Calculated properties

Task: estimate the r2SCAN+rVV10 result for RbNi2F6 (P-31m, No. 162).
Answer: mean atomic volume 15 Å³ per atom